crystal	space group	system	theory	remark	result
CaSnSe2	R-3m	-	r2SCAN meta-GGA	without LO-TO splitting	highest zone-center phonon frequency 205 cm⁻¹
Al<sub>2</sub>In<sub>2</sub>PSb<sub>3</sub>	P3m1	lattice parameters set to In<sub>2</sub>Ga<sub>2</sub>PSb<sub>3</sub> values	HSE06 hybrid DFT	-	lowest optical phonon at the zone centre (negative if imaginary) 34.37 cm⁻¹
LaZnSi	Pmmm	-	DFT (PBEsol)	without LO-TO splitting	highest zone-center phonon frequency 407 cm⁻¹
ordered Hf<sub>0.5</sub>Zr<sub>1.5</sub>Hg	P4mm	-	HSE06 hybrid DFT	-	elastic constant C33 132.3 GPa; elastic constant C44 97.02 GPa; Poisson's ratio (Hill average) 0.314; longitudinal speed of sound in a polycrystal 4.071 km/s; transverse speed of sound in a polycrystal 2.119 km/s; elastic Debye temperature 251.0 K
Zn3Se2Te	P3m1	-	PET-OMat-S (machine-learned potential)	-	elastic constant C44 20.98 GPa; Poisson's ratio (Hill average) 0.290; longitudinal speed of sound in a polycrystal 3.964 km/s; transverse speed of sound in a polycrystal 2.154 km/s; elastic Debye temperature 242.8 K
Cl<sub>6</sub>KLiPd	P312	-	HSE06 hybrid DFT	-	calculated band gap 2.71 eV
CsHS	P2<sub>1</sub>/m	biaxially strained by +1% in the (010) plane, cell otherwise fixed	r2SCAN meta-GGA	-	calculated band gap 3.62 eV
CaO<sub>3</sub>Zr	Pm-3m	lattice parameters set to CaGeO<sub>3</sub> values	HSE06 hybrid DFT	-	mean distance to the nearest neighbour 2.020 Å; mean distance from the Zr site to its 6 nearest neighbours 1.865 Å
CaSnS2	P4/nmm	started as Pmn21	vdW-DF3-opt2	-	energy relative to the P21/m structure 0.00 meV/atom
Au<sub>2</sub>BaMgZn<sub>2</sub>	P-3m1	lattice parameters set to BaMgAu<sub>2</sub>Al<sub>2</sub> values	DFT (PBEsol)	-	resistivity from phonons at 300 K (in the basal plane) 14.88 μΩ cm; electron-phonon coupling constant λ 0.523; electrons' mean free path at 300 K 6.640 nm
Al<sub>4</sub>As<sub>4</sub>BSb	R3m	-	DFT (PBEsol)	-	calculated band gap 0.00 eV
Hf<sub>2</sub>NZr	Cmmm	ε_[010] = +2.4%, uniaxial	r2SCAN+rVV10	-	volume 17.7 Å³ per atom
LaNi<sub>2</sub>ScSn<sub>2</sub>	P-3m1	at 3 GPa	HSE06 hybrid DFT	-	calculated band gap 0.00 eV
Bi<sub>4</sub>ClI<sub>3</sub>S<sub>4</sub>	Cm	-	r2SCAN+D3(BJ)	-	mean electron effective mass 0.61 electron masses
AsLaNi	I4<sub>1</sub>md	-	DFT (PBEsol)	-	elastic constant C33 183.9 GPa; elastic constant C44 39.72 GPa; Poisson's ratio (Hill average) 0.315; longitudinal speed of sound in a polycrystal 4.713 km/s; transverse speed of sound in a polycrystal 2.449 km/s; elastic Debye temperature 301.2 K
AlIrMoW	F-43m	-	r2SCAN meta-GGA	-	volume 14.8 Å³ per atom